Relaxed structures from a DFT study of these cases, among others:
- the reaction HF(g) → HF(surface, split or whole) on initially bare β-Si3N4(10-10), after adsorbing 0.8 HF per nm²
- the reaction HF(g) → HF(surface, split or whole) on initially bare β-Si3N4(10-10), after adsorbing 1.5 HF per nm²
- the reaction HF(g) → HF(surface, split or whole) on initially bare β-Si3N4(10-10), after adsorbing 2.3 HF per nm²
- the reaction HF(g) → HF(surface, split or whole) on initially bare β-Si3N4(10-10), after adsorbing 3.0 HF per nm²
- the reaction HF(g) → HF(surface, split or whole) on initially bare β-Si3N4(10-10), after adsorbing 4.5 HF per nm²
- the removal of one surface atom as NH3(g) on initially bare β-Si3N4(10-10), after adsorbing 4.5 HF per nm²
- the reaction HF(g) → HF(surface, split or whole) on initially bare β-Si3N4(10-10), after adsorbing 6.8 HF per nm²
- the removal of one surface atom as SiF4(g) on initially bare β-Si3N4(10-10), after adsorbing 6.8 HF per nm²

They can include metastable forms and reference structures, such as a clean host or a free molecule. Learned potentials proposed many of the starting structures, and made any amorphous part.

The surface at one coverage (FH13N48Si36), relaxed in r2SCAN+rVV10 with the first 48 atoms held:
98
Lattice="11.5584 0 0 -1.5723 11.451 0 0 0 26" pbc="T T F"
H 10.957 0.417 2
H 8.768 2.325 2
H 6.58 4.234 2
H 4.391 6.142 2
H 2.203 8.051 2
H 0.014 9.96 2
H 4.838 0.961 3.159
H 2.649 2.869 3.159
H 0.461 4.778 3.159
H 9.831 6.686 3.159
H 7.642 8.595 3.159
H 5.454 10.504 3.159
Si 10.872 0.317 3.477
Si 8.683 2.225 3.477
Si 6.495 4.134 3.477
Si 4.306 6.042 3.477
Si 2.118 7.951 3.477
Si -0.071 9.859 3.477
N 5.232 0.477 3.955
N 9.247 0.663 3.975
N 3.044 2.386 3.955
N 7.058 2.571 3.975
N 0.855 4.294 3.955
N 4.87 4.48 3.975
N 10.225 6.203 3.955
N 2.681 6.388 3.975
N 8.037 8.111 3.955
N 0.493 8.297 3.975
N 5.848 10.02 3.955
N 9.863 10.205 3.975
N 0.355 1.511 4.179
N 9.725 3.42 4.179
N 7.536 5.328 4.179
N 5.348 7.237 4.179
N 3.159 9.145 4.179
N 0.971 11.054 4.179
Si 1.998 1.187 4.629
Si -0.191 3.095 4.629
Si 9.18 5.003 4.629
Si 6.991 6.912 4.629
Si 4.803 8.82 4.629
Si 2.614 10.729 4.629
Si 6.138 1.516 4.997
Si 3.95 3.425 4.997
Si 1.761 5.333 4.997
Si -0.427 7.242 4.997
Si 8.943 9.15 4.997
Si 6.754 11.059 4.997
N 7.263 0.598 5.921
N 5.076 2.529 5.904
N 2.896 4.428 5.922
N 0.687 6.326 5.921
N 10.07 8.229 5.907
N 7.877 10.158 5.919
N 2.802 10.894 6.346
N -0.046 3.221 6.356
N 7.109 7.044 6.366
N 4.885 8.889 6.387
N 1.989 1.13 6.453
N 9.122 4.921 6.476
Si 6.206 8.194 7.349
Si 3.93 10.04 7.31
Si 3.433 0.488 7.408
Si 1.182 2.472 7.379
Si 10.633 4.338 7.393
Si 8.354 6.347 7.402
Si 7.4 0.78 7.627
Si 5.191 2.615 7.65
Si 2.961 4.506 7.68
Si 0.769 6.467 7.689
Si 10.215 8.361 7.668
Si 8.001 10.227 7.67
Si 8.073 3.722 7.798
N 6.959 2.456 7.883
N 9.743 10.059 7.918
Si -0.682 11.286 7.878
N 4.689 4.268 8.042
N 2.507 6.188 8.021
N 0.345 8.118 8.048
N 9.058 0.445 8.075
Si 3.569 7.424 8.163
N 0.188 1.312 8.331
Si 10.139 1.653 8.316
N 9.595 3.206 8.338
N 7.372 5.164 8.348
Si 5.756 5.479 8.269
N 5.19 7.04 8.34
N 0.856 10.827 8.335
N 4.862 11.039 8.328
N 4.316 1.458 8.359
N 2.054 3.373 8.387
N -0.163 5.337 8.387
N 9.209 7.296 8.371
N 3.001 8.968 8.362
N 6.975 9.182 8.385
Si 1.334 9.257 8.808
H 5.328 10.519 9.067
F 1.283 9.118 10.381

The surface at one coverage (F2H14N48Si36), relaxed in r2SCAN+rVV10 with the first 48 atoms held:
100
Lattice="11.5584 0 0 -1.5723 11.451 0 0 0 26" pbc="T T F"
H 10.957 0.417 2
H 8.768 2.325 2
H 6.58 4.234 2
H 4.391 6.142 2
H 2.203 8.051 2
H 0.014 9.96 2
H 4.838 0.961 3.159
H 2.649 2.869 3.159
H 0.461 4.778 3.159
H 9.831 6.686 3.159
H 7.642 8.595 3.159
H 5.454 10.504 3.159
Si 10.872 0.317 3.477
Si 8.683 2.225 3.477
Si 6.495 4.134 3.477
Si 4.306 6.042 3.477
Si 2.118 7.951 3.477
Si -0.071 9.859 3.477
N 5.232 0.477 3.955
N 9.247 0.663 3.975
N 3.044 2.386 3.955
N 7.058 2.571 3.975
N 0.855 4.294 3.955
N 4.87 4.48 3.975
N 10.225 6.203 3.955
N 2.681 6.388 3.975
N 8.037 8.111 3.955
N 0.493 8.297 3.975
N 5.848 10.02 3.955
N 9.863 10.205 3.975
N 0.355 1.511 4.179
N 9.725 3.42 4.179
N 7.536 5.328 4.179
N 5.348 7.237 4.179
N 3.159 9.145 4.179
N 0.971 11.054 4.179
Si 1.998 1.187 4.629
Si -0.191 3.095 4.629
Si 9.18 5.003 4.629
Si 6.991 6.912 4.629
Si 4.803 8.82 4.629
Si 2.614 10.729 4.629
Si 6.138 1.516 4.997
Si 3.95 3.425 4.997
Si 1.761 5.333 4.997
Si -0.427 7.242 4.997
Si 8.943 9.15 4.997
Si 6.754 11.059 4.997
N 7.262 0.599 5.939
N 5.065 2.511 5.939
N 2.874 4.409 5.943
N 0.711 6.348 5.931
N 10.085 8.258 5.93
N 7.864 10.131 5.943
N -0.048 3.23 6.347
N 7.133 7.05 6.347
N 2.048 1.222 6.383
N 9.244 5.052 6.382
N 4.856 8.854 6.383
N 2.709 10.813 6.369
Si 3.366 0.511 7.341
Si 1.075 2.366 7.299
Si 6.12 8.047 7.298
Si 3.97 10.065 7.341
Si 10.514 4.282 7.358
Si 8.308 6.207 7.359
Si 7.332 0.648 7.711
Si 5.118 2.579 7.711
Si 3.013 4.506 7.667
Si 0.723 6.342 7.689
Si 10.086 8.258 7.689
Si 7.954 10.277 7.668
N 9.028 0.403 8.134
N 6.829 2.305 8.076
Si 7.916 3.539 8.139
N 4.644 4.225 8.133
N 2.463 6.128 8.062
Si 3.558 7.346 8.148
N 0.247 8.011 8.09
N 9.637 9.95 8.062
Si -0.851 11.19 8.148
Si 1.321 9.23 8.208
N 0.134 1.277 8.33
N 9.516 3.13 8.285
N 2.001 3.331 8.334
N 7.294 5.068 8.285
N 5.162 6.972 8.329
N 2.944 8.892 8.3
N 6.944 9.099 8.335
N 0.765 10.791 8.299
N 4.124 1.477 8.392
N -0.188 5.208 8.38
N 9.104 7.186 8.38
N 4.817 10.954 8.391
Si 10.043 1.586 8.799
Si 5.691 5.381 8.798
H 2.443 2.807 9.085
H 6.373 9.448 9.099
F 10.011 1.509 10.378
F 5.625 5.334 10.377

The surface at one coverage (F3H15N48Si36), relaxed in r2SCAN+rVV10 with the first 48 atoms held:
102
Lattice="11.5584 0 0 -1.5723 11.451 0 0 0 26" pbc="T T F"
H 10.957 0.417 2
H 8.768 2.325 2
H 6.58 4.234 2
H 4.391 6.142 2
H 2.203 8.051 2
H 0.014 9.96 2
H 4.838 0.961 3.159
H 2.649 2.869 3.159
H 0.461 4.778 3.159
H 9.831 6.686 3.159
H 7.642 8.595 3.159
H 5.454 10.504 3.159
Si 10.872 0.317 3.477
Si 8.683 2.225 3.477
Si 6.495 4.134 3.477
Si 4.306 6.042 3.477
Si 2.118 7.951 3.477
Si -0.071 9.859 3.477
N 5.232 0.477 3.955
N 9.247 0.663 3.975
N 3.044 2.386 3.955
N 7.058 2.571 3.975
N 0.855 4.294 3.955
N 4.87 4.48 3.975
N 10.225 6.203 3.955
N 2.681 6.388 3.975
N 8.037 8.111 3.955
N 0.493 8.297 3.975
N 5.848 10.02 3.955
N 9.863 10.205 3.975
N 0.355 1.511 4.179
N 9.725 3.42 4.179
N 7.536 5.328 4.179
N 5.348 7.237 4.179
N 3.159 9.145 4.179
N 0.971 11.054 4.179
Si 1.998 1.187 4.629
Si -0.191 3.095 4.629
Si 9.18 5.003 4.629
Si 6.991 6.912 4.629
Si 4.803 8.82 4.629
Si 2.614 10.729 4.629
Si 6.138 1.516 4.997
Si 3.95 3.425 4.997
Si 1.761 5.333 4.997
Si -0.427 7.242 4.997
Si 8.943 9.15 4.997
Si 6.754 11.059 4.997
N 7.251 0.592 5.945
N 5.078 2.523 5.937
N 2.874 4.409 5.945
N 0.7 6.34 5.937
N 10.056 8.226 5.945
N 7.882 10.157 5.937
N -0.043 3.228 6.349
N 7.139 7.045 6.349
N 2.762 10.862 6.349
N 2.059 1.218 6.378
N 9.24 5.035 6.378
N 4.863 8.851 6.378
Si 1.079 2.34 7.292
Si 8.26 6.157 7.292
Si 3.883 9.975 7.293
Si 3.342 0.452 7.356
Si 10.523 4.269 7.356
Si 6.146 8.086 7.356
Si 7.379 0.686 7.671
Si 5.094 2.561 7.706
Si 3.002 4.503 7.671
Si 0.717 6.378 7.706
Si 10.183 8.32 7.671
Si 7.899 10.195 7.706
N 9.012 0.384 8.142
N 6.823 2.299 8.081
N 4.635 4.201 8.142
N 2.446 6.117 8.081
N 0.259 8.018 8.142
N 9.628 9.933 8.082
Si 7.919 3.525 8.16
Si 3.543 7.343 8.157
Si -0.835 11.159 8.16
N 0.128 1.25 8.307
N 9.519 3.115 8.284
N 1.981 3.327 8.33
N 7.309 5.067 8.307
N 5.142 6.932 8.285
N 9.163 7.144 8.33
N 2.932 8.884 8.308
N 0.765 10.748 8.284
N 4.787 10.96 8.331
N 4.132 1.435 8.381
N -0.245 5.252 8.381
N 6.935 9.07 8.381
Si 10.049 1.558 8.789
Si 5.672 5.375 8.789
Si 1.295 9.192 8.789
H 2.383 2.834 9.12
H 9.566 6.649 9.119
H 5.198 10.46 9.113
F 10.018 1.501 10.37
F 5.641 5.317 10.37
F 1.263 9.135 10.37

The surface at one coverage (F4H16N48Si36), relaxed in r2SCAN+rVV10 with the first 48 atoms held:
104
Lattice="11.5584 0 0 -1.5723 11.451 0 0 0 26" pbc="T T F"
H 10.957 0.417 2
H 8.768 2.325 2
H 6.58 4.234 2
H 4.391 6.142 2
H 2.203 8.051 2
H 0.014 9.96 2
H 4.838 0.961 3.159
H 2.649 2.869 3.159
H 0.461 4.778 3.159
H 9.831 6.686 3.159
H 7.642 8.595 3.159
H 5.454 10.504 3.159
Si 10.872 0.317 3.477
Si 8.683 2.225 3.477
Si 6.495 4.134 3.477
Si 4.306 6.042 3.477
Si 2.118 7.951 3.477
Si -0.071 9.859 3.477
N 5.232 0.477 3.955
N 9.247 0.663 3.975
N 3.044 2.386 3.955
N 7.058 2.571 3.975
N 0.855 4.294 3.955
N 4.87 4.48 3.975
N 10.225 6.203 3.955
N 2.681 6.388 3.975
N 8.037 8.111 3.955
N 0.493 8.297 3.975
N 5.848 10.02 3.955
N 9.863 10.205 3.975
N 0.355 1.511 4.179
N 9.725 3.42 4.179
N 7.536 5.328 4.179
N 5.348 7.237 4.179
N 3.159 9.145 4.179
N 0.971 11.054 4.179
Si 1.998 1.187 4.629
Si -0.191 3.095 4.629
Si 9.18 5.003 4.629
Si 6.991 6.912 4.629
Si 4.803 8.82 4.629
Si 2.614 10.729 4.629
Si 6.138 1.516 4.997
Si 3.95 3.425 4.997
Si 1.761 5.333 4.997
Si -0.427 7.242 4.997
Si 8.943 9.15 4.997
Si 6.754 11.059 4.997
N 7.267 0.611 5.943
N 5.059 2.505 5.948
N 2.878 4.409 5.944
N 0.701 6.337 5.943
N 10.052 8.231 5.948
N 7.871 10.134 5.944
N 2.13 1.314 6.357
N -0.071 3.192 6.35
N 9.253 5.055 6.368
N 7.123 7.04 6.357
N 4.922 8.918 6.35
N 2.687 10.78 6.368
Si 3.269 0.426 7.291
Si 1.044 2.289 7.311
Si 10.514 4.26 7.344
Si 8.262 6.151 7.291
Si 6.037 8.014 7.311
Si 3.949 9.985 7.344
Si 7.319 0.61 7.713
Si 5.144 2.621 7.678
Si 2.987 4.538 7.67
Si 0.754 6.335 7.713
Si 10.138 8.347 7.678
Si 7.98 10.264 7.67
N 9.008 0.379 8.142
N 6.807 2.284 8.119
N 4.638 4.213 8.127
N 2.443 6.105 8.142
N 0.242 8.009 8.119
N 9.631 9.938 8.126
Si 7.907 3.507 8.195
Si 1.342 9.233 8.195
N 4.166 1.407 8.349
N 9.506 3.115 8.273
N 1.981 3.317 8.285
N 7.308 5.056 8.292
N 9.159 7.132 8.349
N 2.941 8.84 8.273
N 6.974 9.043 8.285
N 0.742 10.782 8.292
N 0.132 1.233 8.366
N -0.266 5.248 8.384
N 5.125 6.958 8.366
N 4.727 10.974 8.384
Si 10.047 1.562 8.786
Si 5.679 5.39 8.792
Si 3.482 7.287 8.786
Si -0.886 11.115 8.792
H 4.691 0.833 9.012
H 9.683 6.559 9.013
H 1.764 3.345 9.272
H 6.755 9.072 9.272
F 9.935 1.532 10.367
F 5.67 5.241 10.369
F 3.37 7.258 10.367
F -0.895 10.966 10.369

The surface at one coverage (F6H18N48Si36), relaxed in r2SCAN+rVV10 with the first 48 atoms held:
108
Lattice="11.5584 0 0 -1.5723 11.451 0 0 0 26" pbc="T T F"
H 10.957 0.417 2
H 8.768 2.325 2
H 6.58 4.234 2
H 4.391 6.142 2
H 2.203 8.051 2
H 0.014 9.96 2
H 4.838 0.961 3.159
H 2.649 2.869 3.159
H 0.461 4.778 3.159
H 9.831 6.686 3.159
H 7.642 8.595 3.159
H 5.454 10.504 3.159
Si 10.872 0.317 3.477
Si 8.683 2.225 3.477
Si 6.495 4.134 3.477
Si 4.306 6.042 3.477
Si 2.118 7.951 3.477
Si -0.071 9.859 3.477
N 5.232 0.477 3.955
N 9.247 0.663 3.975
N 3.044 2.386 3.955
N 7.058 2.571 3.975
N 0.855 4.294 3.955
N 4.87 4.48 3.975
N 10.225 6.203 3.955
N 2.681 6.388 3.975
N 8.037 8.111 3.955
N 0.493 8.297 3.975
N 5.848 10.02 3.955
N 9.863 10.205 3.975
N 0.355 1.511 4.179
N 9.725 3.42 4.179
N 7.536 5.328 4.179
N 5.348 7.237 4.179
N 3.159 9.145 4.179
N 0.971 11.054 4.179
Si 1.998 1.187 4.629
Si -0.191 3.095 4.629
Si 9.18 5.003 4.629
Si 6.991 6.912 4.629
Si 4.803 8.82 4.629
Si 2.614 10.729 4.629
Si 6.138 1.516 4.997
Si 3.95 3.425 4.997
Si 1.761 5.333 4.997
Si -0.427 7.242 4.997
Si 8.943 9.15 4.997
Si 6.754 11.059 4.997
N 7.254 0.596 5.948
N 5.065 2.505 5.948
N 2.877 4.413 5.948
N 0.688 6.322 5.948
N 10.058 8.23 5.948
N 7.87 10.139 5.948
N 2.114 1.288 6.354
N -0.074 3.196 6.354
N 9.296 5.105 6.354
N 7.107 7.013 6.354
N 4.919 8.921 6.354
N 2.73 10.83 6.354
Si 3.251 0.386 7.306
Si 1.063 2.295 7.306
Si 10.433 4.203 7.306
Si 8.245 6.112 7.306
Si 6.056 8.02 7.306
Si 3.868 9.929 7.306
Si 7.392 0.743 7.673
Si 5.204 2.652 7.673
Si 3.015 4.56 7.672
Si 0.827 6.469 7.673
Si 10.197 8.377 7.672
Si 8.008 10.286 7.673
N 9.039 0.421 8.134
N 6.85 2.33 8.134
N 4.662 4.238 8.134
N 2.473 6.147 8.134
N 0.285 8.055 8.134
N 9.655 9.964 8.134
N 4.163 1.449 8.284
N 1.974 3.357 8.284
N -0.214 5.266 8.284
N 9.156 7.174 8.284
N 6.967 9.083 8.284
N 4.779 10.992 8.284
N 0.16 1.265 8.379
N 9.53 3.174 8.379
N 7.341 5.082 8.379
N 5.153 6.991 8.379
N 2.964 8.899 8.379
N 0.776 10.808 8.379
Si 10.086 1.605 8.811
Si 7.897 3.513 8.811
Si 5.709 5.421 8.811
Si 3.52 7.33 8.811
Si 1.332 9.239 8.811
Si -0.857 11.147 8.811
H 4.143 1.288 9.281
H 1.954 3.196 9.281
H -0.234 5.105 9.281
H 9.136 7.014 9.281
H 6.947 8.922 9.281
H 4.759 10.831 9.281
F 9.978 1.473 10.389
F 7.79 3.381 10.389
F 5.601 5.29 10.389
F 3.413 7.199 10.389
F 1.224 9.107 10.389
F -0.964 11.015 10.389

The surface at one coverage (F9H21N48Si36), relaxed in r2SCAN+rVV10 with the first 48 atoms held:
114
Lattice="11.5584 0 0 -1.5723 11.451 0 0 0 26" pbc="T T F"
H 10.957 0.417 2
H 8.768 2.325 2
H 6.58 4.234 2
H 4.391 6.142 2
H 2.203 8.051 2
H 0.014 9.96 2
H 4.838 0.961 3.159
H 2.649 2.869 3.159
H 0.461 4.778 3.159
H 9.831 6.686 3.159
H 7.642 8.595 3.159
H 5.454 10.504 3.159
Si 10.872 0.317 3.477
Si 8.683 2.225 3.477
Si 6.495 4.134 3.477
Si 4.306 6.042 3.477
Si 2.118 7.951 3.477
Si -0.071 9.859 3.477
N 5.232 0.477 3.955
N 9.247 0.663 3.975
N 3.044 2.386 3.955
N 7.058 2.571 3.975
N 0.855 4.294 3.955
N 4.87 4.48 3.975
N 10.225 6.203 3.955
N 2.681 6.388 3.975
N 8.037 8.111 3.955
N 0.493 8.297 3.975
N 5.848 10.02 3.955
N 9.863 10.205 3.975
N 0.355 1.511 4.179
N 9.725 3.42 4.179
N 7.536 5.328 4.179
N 5.348 7.237 4.179
N 3.159 9.145 4.179
N 0.971 11.054 4.179
Si 1.998 1.187 4.629
Si -0.191 3.095 4.629
Si 9.18 5.003 4.629
Si 6.991 6.912 4.629
Si 4.803 8.82 4.629
Si 2.614 10.729 4.629
Si 6.138 1.516 4.997
Si 3.95 3.425 4.997
Si 1.761 5.333 4.997
Si -0.427 7.242 4.997
Si 8.943 9.15 4.997
Si 6.754 11.059 4.997
N 7.264 0.596 5.942
N 5.083 2.515 5.944
N 2.892 4.428 5.939
N 0.692 6.326 5.944
N 7.824 10.098 5.935
N 10.061 8.249 5.958
F 11.318 0.177 6.422
N 2.155 1.341 6.367
N -0.083 3.191 6.377
N 9.279 5.085 6.358
N 7.112 7.019 6.367
N 4.909 8.922 6.364
N 2.73 10.837 6.37
Si 3.28 0.426 7.321
Si 1.093 2.337 7.335
Si 10.447 4.229 7.328
Si 8.24 6.098 7.321
Si 6.016 7.982 7.284
Si 3.882 9.951 7.333
Si 8.608 10.866 7.25
Si 7.478 0.745 7.655
Si 5.252 2.666 7.664
Si 3.051 4.597 7.656
Si 0.84 6.5 7.667
Si 10.163 8.337 7.693
N 9.178 0.548 8.049
N 6.907 2.329 8.12
N 4.693 4.252 8.12
N 2.49 6.183 8.11
N 0.28 8.088 8.128
N 4.242 1.454 8.285
N 2.03 3.403 8.277
N -0.194 5.301 8.288
N 9.147 7.124 8.324
F 6.836 8.922 8.281
N 9.499 9.828 8.253
N 4.914 10.949 8.281
N 7.332 5.082 8.393
N 5.131 6.99 8.378
N 2.951 8.944 8.411
N 9.567 3.252 8.477
N 0.824 10.919 8.502
N 0.271 1.434 8.63
Si 7.91 3.528 8.831
Si 5.708 5.433 8.825
Si 3.507 7.363 8.821
Si 1.296 9.294 8.83
Si 10.152 1.696 8.916
H 9.002 9.638 9.118
H 4.107 1.402 9.286
H 1.874 3.372 9.274
H -0.503 5.379 9.252
H 9.336 6.749 9.255
H 4.803 10.876 9.284
Si 1.295 0.352 9.502
F 7.749 3.387 10.411
F 5.599 5.312 10.405
F 3.395 7.208 10.396
F 1.167 9.122 10.408
F 2.196 1.26 10.462
F 9.897 1.476 10.467
F -1.076 10.915 10.53
N 9.61 5.715 11.072
H 9.849 4.756 11.305
H 8.616 5.787 11.269
H 10.081 6.303 11.751
